Compound; Theory; Remark; Result
hafnium (0001)–lanthanum scandate (001) interface; r2SCAN+rVV10; -; separation between the metal and substrate slabs 1.42 angstrom
Ir3Al on hafnium oxide; r2SCAN with HSE06 band edges; "a learned potential made the glass; doubtful"; barrier height Φ_Bp 3.441 eV
Li(110) on Ti2N(110) (anti-rutile structure); r2SCAN+rVV10; -; "interfacial cleavage energy 2.22 J m⁻²; work of adhesion (capped at twice the metal surface energy) 1.10 J m⁻²; wetting angle 0 °; separation between the metal and substrate slabs 1.49 angstrom"
tantalum (110)–aluminum nitride (10−10) interface; r2SCAN+rVV10 with HSE06 band edges; -; barrier height Φ_Bn 2.66 eV
crystalline W3Pt on zirconia, with 7 O/nm² at the interface; r2SCAN with HSE06 band edges; "a learned potential made the glass; doubtful"; barrier height Φ_Bp 3.119 eV
V on BP(110); r2SCAN with HSE06 band edges; "this method failed a lab check: a barrier's change between two contacts on one III–V crystal; this method failed a lab check: a barrier's change between two nitrides or other such compounds on Si or Ge"; "barrier height Φ_Bn 1.02 eV; barrier height Φ_Bp 0.93 eV"
indium/InAlP2 (110) interface; r2SCAN with HSE06 band edges; "this method failed a lab check: a barrier's change between two contacts on one III–V crystal; this method failed a lab check: a barrier's change between two nitrides or other such compounds on Si or Ge"; "barrier height Φ_Bn 1.25 eV; barrier height Φ_Bp 0.98 eV"
R-3m Sb(0001) on R-3c LaAlO3(01-12); r2SCAN+rVV10; -; shortest interfacial contact distance 1.99 angstrom